Calculated properties

formula  space group  method  result
ordered MgS0.5Te0.5  R3m, #160  GW (G0W0 from r²SCAN)  computed Eg 3.09 eV
Be2SSe  P-4m2  PBEsol  frequency of the lowest Γ-point optical mode (negative values denote imaginary frequencies) 179.4 cm-1; direction-averaged lattice contribution to the thermal conductivity at 300 K 86.10 W/(m·K); κL perpendicular to c at 300 K 95.61 W/(m·K); κph ∥ c at 300 K 67.09 W/(m·K); directionally averaged lattice thermal conductivity at 300 K without isotope scattering 118.7 W/(m·K)